MnFeCo2 (space group P4mm, no. 99)
functional: SevenNet-0 (machine-learned potential)
remark: without LO-TO splitting
highest phonon wavenumber at q = 0 (without LO–TO splitting): 341 cm⁻¹